formula  symmetry  system  functional  remark  result
Si-N bond breaking by 2 HF (aqueous, Si3N4 cluster model Si(OH)₃-NH₂)  -  associative mechanism, 3 additional explicit waters, preformed etchant complex at 1 mol/L  ωB97M-V/SMD//B3LYP-D4  this method missed its lab check; the change with temperature is unreliable; ωB97M-V's Si-N barriers are far below those from measured etch rates  largest free energy barrier at 80 °C measured from the reactants or any preceding minimum 15.0 kJ/mol; log10(k_Eyring/s⁻¹) per bond at 80 °C with 1 mol/L pre-associated etchant 10.7
boron-doped R3m InGaZnO₄ with a dopant concentration of 3.1×10²¹ cm⁻³ (25% of the indium sites)  -  non-SOC calculation, crystal with distinct Ga and Zn layers, ordered array of charge-neutral dopants, local symmetry C_s, undoped lattice constants from r2SCAN  TASK on r2SCAN geometries  not checked against measurements; the host is distorted throughout the cell  electron–dopant scattering potential (rms matrix element × cell volume) for states 1.12 Å⁻¹ apart and 2.69 eV from the band edge 22 eV Å³
Cl segregant at the Ti-terminated Mo(110)/TiN(111) coincidence interface  -  areal solute density 1/0.98 nm⁻², commensurate 14:13 surface cells, θ = 0.8°, ε(TiN) = 0.2%, -2.7%  PBEsol  the same calculation in r2SCAN missed its lab check; an idealized interface, with no sites tried inside the TiN  free-surface minus interface segregation energy per solute atom (Rice-Wang, negative = embrittling), with the solute on the TiN fracture surface -5.19 eV
dissociation of adsorbed WO₂Cl into WO₂* and Cl* on Si-terminated t-WSi₂(112) (tetragonal)  -  -  RPBE//rev-vdW-DF2  this method puts whole depositions too far uphill; the surface itself rearranges  reaction energy E_rxn, non-interacting separate adsorbates -0.17 eV
Cu  Fm-3m, no. 225  freestanding 1.86-nm-thick (111)-oriented thin film, 9-layer slab at 300 K, current in the [10-1] direction  r²SCAN  not checked against measurements  ballistic conductance per unit width G/W 28.4 G₀/nm; Sharvin conductance per unit cross section G_Sh/A 1.19 ×10¹⁵ S/m²; Sharvin conductance per unit area relative to the bulk value 1.01; conductivity relative to bulk at the same constant relaxation time 0.949
cleavage of HF* to F* + H* on Mo(110) with a preadsorbed O adlayer of areal density 10.7 nm⁻²  -  lateral cell area: 1.12 nm²  harmonic transition-state theory on rev-vdW-DF2  this method missed its lab check on clean surfaces' barriers; the layer has a lower arrangement that the search missed  log10 k_fwd (s⁻¹) at 200 °C 6.2; log10 k_fwd (s⁻¹) at 300 °C 7.4; log10 k_fwd (s⁻¹) at 400 °C 8.2; decadic logarithm of the reactive sticking coefficient at 300 °C in the absence of blocking by the layer -4.6
single gold adatom on suspended monolayer TaS₂ (1H polytype) without defects  -  -  rev-vdW-DF2  not checked against measurements  energy barrier for passing through the monolayer from the landing site 3.33 eV
SiH₃(NiPr₂) on amorphous Al₂O₃ bearing 7.2 nm⁻² F  -  adsorbed without dissociation, 0.90/nm²  r2SCAN+rVV10  one small patch, and a learned potential made the glass; the surface is metastable, as it has a lower form; a bond of the surface opens  shortest N-Al bond length between adsorbate and surface 2.12 Å; largest Si-N bond length change upon adsorption 0.097 Å; largest C-N bond length change upon adsorption 0.084 Å; largest Si-H bond length change upon adsorption -0.015 Å
amorphous multicomponent oxide with In, Ga and Zn cations in a mole ratio of 1:4:1  -  O atom (bonded to 3 Ga and 1 Zn; 3.06 Å from the defect) at interstitial H (charge +1; as a hydroxyl; nearest metals Ga at 2.5 Å, In at 2.7 Å, Ga at 2.8 Å, In at 3.1 Å and Ga at 3.2 Å)  HSE06 on r2SCAN geometries  such values missed their lab check; a learned potential made the glass  ¹⁷O NMR quadrupolar coupling parameter C_Q 3.22 MHz
wurtzite InN  P6₃mc, no. 186  In-site Mg, -1 charge state, 1 × 10²⁰ defects per cm³, excluding phonon scattering by free carriers  PBEsol (partly with r2SCAN force constants) + T-matrix and Boltzmann transport  the same calculation in r2SCAN missed its lab check on dopants that give free carriers; the defect's scattering is probably a little low; the host's gap nearly or wholly closes in this functional  average phonon-defect relaxation rate 1/τ at 0.5 THz, force-constant change only 0.0026 ns⁻¹; average phonon-defect relaxation rate 1/τ at 1 THz, force-constant change only 0.048 ns⁻¹; average phonon-defect relaxation rate 1/τ at 1.5 THz, force-constant change only 0.26 ns⁻¹; average phonon-defect relaxation rate 1/τ at 2 THz, force-constant change only 0.92 ns⁻¹; average phonon-defect relaxation rate 1/τ at 3 THz, force-constant change only 7.3 ns⁻¹; average phonon-defect relaxation rate 1/τ at 4 THz, force-constant change only 6.2 ns⁻¹
adsorbate-free Si(001)-(2×1)  -  reaction SiHCl3(g) → SiCl3* + H* (dissociative adsorption; SiCl3 goes to the Ge atom and H to the Si atom) at the two atoms of one dimer (bare Si and bare Ge), lateral cell area of 2.36 nm²  transition-state theory on HSE06-D3(BJ)//r2SCAN+rVV10  r2SCAN+rVV10 missed its lab check on barriers  log10 of the reaction rate per free site in s⁻¹ from the gas at 1 Torr and 400 °C 1.7; log10 of the reaction rate per free site in s⁻¹ from the gas at 1 Torr and 600 °C 1.7; log10 of the reaction rate per free site in s⁻¹ from the gas at 1 Torr and 800 °C 1.7; log10 of the reaction rate per free site in s⁻¹ from the gas at 1 Torr and 1000 °C 1.7; log10[k(400 °C)/s⁻¹], starting from the adsorbed state 8.6; log10[k(600 °C)/s⁻¹], starting from the adsorbed state 9.3
an isolated pair of neutral He and Hg atoms  -  lowest electronic state found, relative to the separate atoms  scalar-relativistic CCSD(T)  not checked against measurements  V(r = 0.35 Å) 735.1 eV; V(r = 0.4 Å) 520.0 eV; V(r = 0.45 Å) 375.1 eV; V(r = 0.5 Å) 275.7 eV; V(r = 0.6 Å) 157.0 eV; V(r = 0.7 Å) 94.91 eV
amorphous Si₂₈B₆P₄O₇₅ (BPSG, 3 B : 2 P : 14 Si)  -  reaction P-O + H2O → P-OH + H-O of one molecule with one P-O bond, at one 1.57 Å bond between the attacked P (bonded to 4 O) and the leaving O (bonded to 1 P and 1 Si, bond angle 128°), selected for its low transition state  PBE0-D3(BJ) on r2SCAN+rVV10 geometries  not checked against measurements; the glass is a bond-switching model  pre-reactive complex energy relative to the separated reactants (free molecule and empty glass) -0.46 eV
amorphous multicomponent oxide with In, Ga and Zn cations in a mole ratio of 1:3:2  -  O atom (bonded to 2 In and 1 Ga; to 3 In and 1 Ga without the defect; 3.34 Å from the defect) at interstitial H (charge -1; as a hydroxyl; nearest metals Zn at 2.4 Å, In at 2.7 Å, In at 2.8 Å, Ga at 2.8 Å and Ga at 3.0 Å)  HSE06 on r2SCAN geometries  such values missed their lab check; a learned potential made the glass; it may ionize in a larger cell; metals trap two of the electrons, and in HSE06 such forms are almost never as stable as charge +1  ¹⁷O NMR quadrupolar coupling parameter C_Q 4.79 MHz
clean W(110) surface  -  reaction [C2H3O2]* + Mo(C6H6)2 → [C2H3O2]Mo(C6H6)* + C6H6 at a full inhibitor layer of acetic acid (bound by AcOH → C2H3O2* + ½ H2; 7.4 per nm²), in-plane cell area 1.48 nm², pressure of the gas 10 Pa  transition-state theory on optB88-vdW//r2SCAN+rVV10  not checked against measurements; a lower path may exist; a structure isn't fully relaxed; from a constrained structure, not a true saddle; with estimated vibrations  log10 of net reaction events per site per second at 150 °C, disregarding competing reactions -20.9; log10 of net reaction events per site per second at 250 °C, disregarding competing reactions -17.0; log10 of net reaction events per site per second at 350 °C, disregarding competing reactions -14.3
gas-phase GeH(OH)₂ fragmenting into Ge(OH)₂ and atomic hydrogen  -  -  B2GP-PLYP-D3(BJ)//ωB97X-D3(BJ)  not checked against measurements  bond dissociation energy at 0 K 1.02 eV
the aqueous cleavage of the Ti-O bond of Ti(OH)3-OTi(OH)3 (a cluster model of TiO2) by Cl⁻  -  3 further explicit waters, etchant at 1 mol/L, a path on which the metal first binds the new group  B3LYP-D4/C-PCM  this method missed its lab check; the metal has fewer neighbors than in many solids, so may react far more easily than its film; the metal may hold too few waters; ωB97M-V's barriers on metals are below measured ones; forms with a further bridge, which can be much lower, were left out  free energy difference at 25 °C between the two points that fix the ωB97M-V barrier (upper minus lower) 66.9 kJ/mol
wurtzite AlN with La on 8.33% of the cation sites, with the dopants filling whole columns along c  -  stress-free, Al44La4N48 cell  PBEsol  -  longitudinal bulk acoustic wave velocity along the c axis, open circuit 9.99 km s⁻¹
gaseous Co(EtCp)H⁻  -  anion of: (ethylcyclopentadienyl)hydridocobalt  ωB97M-V//ωB97X-D3(BJ)  -  ground-state spin multiplicity (2S + 1) 3
elementary step Ti(CH₃)Cl₃* → Ti(CH₃)Cl₂* + Cl* over the silicon-terminated (021) facet of C49-phase TiSi₂ (axis convention a < c < b)  -  -  harmonic transition-state theory on RPBE//rev-vdW-DF2  DFT didn't follow the whole path  base-10 logarithm of the reactive sticking coefficient at 300 °C -10.0
calcium-doped ZrO₂ in the polar Pca2_1 phase, Ca on 3.12% of cation sites with compensating V_O on 1.56% of O sites  -  ε_xx = ε_yy = -2% referred to the polar phase's (001) plane, this phase's own lowest-energy orientation, one SQS realization, Zr₃₁CaO₆₃  r2SCAN+rVV10  -  volume per cation site 33.96 Å3; in-plane film stress, averaged over the two in-plane directions (tensile > 0) -1.2 GPa
Mg-doped tetragonal (P42/nmc) Hf₀.₅Zr₀.₅O₂ with Mg on 6.25% of cation sites and compensating vacancies on 3.12% of O sites  -  fully relaxed Hf₁₅Zr₁₅Mg₂O₆₂ supercell, one special quasi-random structure  PBEsol  the same calculation in r2SCAN+rVV10 missed its lab check  energy relative to the polar o-phase (Pca2_1) 3.0 meV per formula unit
amorphous InGaO_x (In/Ga = 1/5)  -  O atom (bonded to 4 Ga; 3.83 Å from the defect) at an O vacancy (charge 0; the missing O was bonded to 2 In and 2 Ga; nearest metals In at 2.0 Å, In at 2.0 Å, Ga at 2.1 Å, Ga at 2.5 Å and Ga at 3.1 Å)  HSE06 on r2SCAN geometries  such values missed their lab check; a learned potential made the glass  ¹⁷O NMR quadrupolar coupling parameter C_Q 2.74 MHz
the gas-phase dissociative electron attachment e⁻ + CF3CH2OH → OCH2CF3⁻ + H  -  parent molecule: 2,2,2-trifluoroethanol  ωB97M-V//ωB97X-D3(BJ)  not checked against measurements  minimum energy thermochemically required for the reaction at 0 K 2.01 eV